DFT results

Hf6PdGa2 (P-62m) / DFT-r2SCAN / interband ε2 (0.5 eV): 58 / interband ε2 (0.75 eV): 32 / interband ε2 (1 eV): 22 / interband ε2 (1.25 eV): 17 / interband ε2 (1.5 eV): 19 / interband ε2 (2 eV): 20